harmonic transition-state theory on optB88-vdW//rev-vdW-DF2 run on Al(C2H5)3* → Al(C2H5)2* + C2H5* on Al3Ta(110) with Al termination and a CH3 precoverage of 7.2 per nm², simulation cell of 1.4 nm² in the surface plane (remark: the same calculation in rev-vdW-DF2 missed its lab check on clean surfaces' barriers; the layer has a lower arrangement that the search missed; only an estimate, as no saddle converged; may be too fast, as any rise to the separated fragments isn't counted) finished: common logarithm of the reaction probability per surface collision from the gas phase at 300 °C, layer blocking not included = -16.7